First-principles data

HSE06 run on Sc3Zn4Si2 (10-10) in P-62m, No. 189, 11.1 Å thick film finished: mean density of states in a window of roughly ±0.2 eV centred on EF = 0.268 states/eV per atom
PBEsol run on ZrTiC2 in R-3m, No. 166 finished: mean density of states in a window of roughly ±0.2 eV centred on EF = 0.154 states/eV per atom, average Fermi velocity = 5.495 10⁵ m/s
HSE03 run on Ta3WRu2, slab model of the (101) surface, ~9 Å slab cut parallel to {310} of the cubic parent structure, with Co occupying the outermost Ru sites finished: mean density of states in a window of roughly ±0.2 eV centred on EF = 0.622 states/eV per atom, near-EF spin polarization = 7.53 %, maximum atom-resolved spin moment = 1.604 Bohr magnetons
PBEsol run on Mg5Zn (11-20) in P-6m2, No. 187, 6.3 Å thick film finished: mean density of states in a window of roughly ±0.2 eV centred on EF = 0.470 states/eV per atom
PBEsol run on TaNb3C2N2 (11-20) in P-6m2, No. 187, 7.5 Å thick film finished: mean density of states in a window of roughly ±0.2 eV centred on EF = 0.702 states/eV per atom
rMS-RPBEl run on Sr2Pd2Ga in C2/c, (100) surface, 9.8 Å film finished: mean density of states in a window of roughly ±0.2 eV centred on EF = 0.520 states/eV per atom
PBEsol run on YRh2B2C, slab model of the (100) surface, approx. thickness 8 Å, Ir instead of the outermost Rh finished: mean density of states in a window of roughly ±0.2 eV centred on EF = 0.386 states/eV per atom
PBEsol run on Ru4FeAl5 (110) in P4/mmm, No. 123, 8.4 Å thick film finished: mean density of states in a window of roughly ±0.2 eV centred on EF = 0.806 states/eV per atom, near-EF spin polarization = -10.25 %, maximum atom-resolved spin moment = 2.325 Bohr magnetons
HSE03 run on NbCrP in P-62m, (10-10) surface, 5.5 Å film finished: mean density of states in a window of roughly ±0.2 eV centred on EF = 0.428 states/eV per atom, near-EF spin polarization = 16.02 %, maximum atom-resolved spin moment = 2.921 Bohr magnetons
HSE12 run on SrBiAs (001) in Cmcm, No. 63, 4.3 Å thick film (remark: doubtful) finished: mean density of states in a window of roughly ±0.2 eV centred on EF = 0.662 states/eV per atom
r2SCAN run on TaNi2Al (110) in Fm-3m, No. 225, 6.3 Å thick film finished: mean density of states in a window of roughly ±0.2 eV centred on EF = 0.854 states/eV per atom
HSE06 run on Ba2Sr2Zn, (001) film, about 13 Å thick (on the ordered crystal's own axes), with Eu for the outermost Sr finished: mean density of states in a window of roughly ±0.2 eV centred on EF = 0.780 states/eV per atom, near-EF spin polarization = 29.40 %, maximum atom-resolved spin moment = 7.338 Bohr magnetons